r²SCAN predicts that HfAl4C4 in P-3m1, No. 164 has an ε′(633 nm) of 9.8 and an imaginary part of the dielectric function at 633 nm of 7.7.
r²SCAN gives Hf3Zr3GeSb2 in P-62m an ε′(633 nm) of -4.8 and an imaginary part of the dielectric function at 633 nm of 27.
r²SCAN gives Sr3Au4Zn2 in C2/m, No. 12 an ε′(633 nm) of -5.8 and an imaginary part of the dielectric function at 633 nm of 12.
r²SCAN predicts that La3BiO2 in I4/mmm, No. 139 has an ε′(633 nm) of 4.9 and an imaginary part of the dielectric function at 633 nm of 2.9.
r²SCAN predicts that Ba2PtAuIn4 in Amm2, No. 38 has an ε′(633 nm) of -0.93 and an imaginary part of the dielectric function at 633 nm of 17.
r²SCAN predicts that Pd2Zn5 in P4/mbm, No. 127 has an ε′(633 nm) of -8.6 and an imaginary part of the dielectric function at 633 nm of 11.
r2SCAN+rVV10 predicts that Bi3SbAs4 in Pm-3m, No. 221 has an ε′(633 nm) of -50 and an imaginary part of the dielectric function at 633 nm of 13.
r²SCAN gives Sc2TiB6 in P6/mmm, No. 191 an ε′(633 nm) of 12 and an imaginary part of the dielectric function at 633 nm of 12.